First-principles data

compound & symmetry & theory & result \\
\hline
HoAcO3 & Pnma & DFT-r2SCAN & enthalpy of formation -3.8 eV atom⁻¹ \\
Ba$_{2}$AuZn$_{3}$Ge$_{4}$ & P-4m2, #115 & DFT-r2SCAN & mean atomic volume 22 A^3/atom \\
C$_{14}$H$_{18}$O$_{7}$ & P2$_{1}$, #4 & r2SCAN+rVV10 & m$_{e}$*[010] 2.1 m_0; conduction-band effective mass along a 13 m_0; electron effective mass perpendicular to the ab plane 33 m_0 \\
Sc4RuRh2 & R-3m & DFT-r2SCAN & EFG V$_{zz}$ (Ru) 1.74 ×10²¹ V/m²; EFG asymmetry (Ru) 0.00; magnitude of e²qQ/h at the Ru site 19.3 MHz; max. NQR freq. (Ru) 5.80 MHz; EFG V$_{zz}$ (Rh) 0.43 ×10²¹ V/m²; EFG asymmetry (Rh) 0.00 \\
Y4TeSe3 & P63/mmc & r2SCAN+rVV10 & energy width ΔE of the hyperbolic window 0.00 eV; ⟨ε$_{2}$^inter⟩ (800–2500 nm) 35 \\
Ba$_{2}$CrTiO$_{6}$ & I4/mmm, #139 & DFT-HSE06 & max abs(m) in Cr atomic spheres 1.71 μ_B \\
La$_{2}$TiRh$_{4}$Si$_{3}$ & P-4m2, #115 & DFT-r2SCAN & shear elastic modulus 53.4 GPa; E-modulus 143 GPa; ν 0.34; theoretical density 7.62 g/cc; incompressibility K 146 GPa; elastic anisotropy index Aᵁ 0.15 \\
BaNiSi$_{2}$ & Pmmn, #59 & DFT-r2SCAN & mean atomic volume 21 A^3/atom \\